Computed values

Calculations on atomic site-swapping disorder in orthorhombic AlY [Cmcm] (long-range order parameter S = 0.75, with 1 fully ordered and 0 fully disordered) with r2SCAN on PBEsol geometries (remark: even the perfect host changes shape in PBEsol, so it may not keep this structure; the lattice partly rebuilt itself on relaxing; a cell changed shape, which a film might not allow) yield a Fermi-level DOS per atom of 0.79 states/(eV atom) and a per-atom energy increase over the pristine crystal of 0.140 eV atom⁻¹. Calculations on Ru segregant at the N-terminated Mo(110)/WC-type TaN(0001) coincidence interface (area per solute 1.05 nm², supercell with 15:14 surface cells, rotation angle 0.4°, in-plane strains in TaN of 1.4% and -0.7%) with DFT-PBEsol (remark: the same calculation in r2SCAN missed its lab check; an idealized interface, with no sites tried inside the TaN; the fracture surfaces are metastable) yield a Rice-Wang change in work of separation per solute atom, solute on the TaN fracture surface (negative if embrittling) of 0.93 eV. Calculations on the product adduct of the vapor-phase abstraction step W(CH₃)₆ + NH₂ → W(CH₂)(CH₃)₅ + NH₃ (in the doublet electronic state) with r2SCAN-D4//ωB97X-D3(BJ) (remark: not checked against measurements) yield a relative enthalpy ΔH at 298 K (isolated reactants taken as zero) of -76.7 kJ mol⁻¹. With PBEsol on r2SCAN geometries, we obtain for the recoil ejection of SiCl from the surface of β-Si3N4(0001) with 6.0 NH2 and 6.0 NH per nm², then modified (NH2 replaced by Cl: 0.7 per nm²) (SiCl recoiling as a unit along the outward normal, bound to the surface by 3 Si–N bonds, its Si initially 2.30 Å below the uppermost atom, 1.50 nm² supercell at 0 K) (remark: not checked against measurements) a single-point removal energy of neutral SiCl with no geometry optimization of 13.01 eV.